DFT results

[PBE+U] tetragonal ordered SrZr0.5Ti0.5O3 in I4/m, tetragonal (remark: doubtful: it includes the strain energy of another functional's geometry): energy difference ΔE with respect to the Pmm2 phase = -31.37 meV/atom
[GGA-PBE] orthorhombic tantalum pentoxide in Cmmm, orthorhombic: energy difference ΔE with respect to the Pmm2 phase = -43.48 meV/atom